{"formula": "tetragonal Hf3TcRu2", "sg": "P4/mmm, no. 123", "xc": "DFT (r2SCAN)", "average Bader volume per Hf atom [Å³]": 13.0, "average Bader volume per Tc atom [Å³]": 20.7, "average Bader volume per Ru atom [Å³]": 21.0}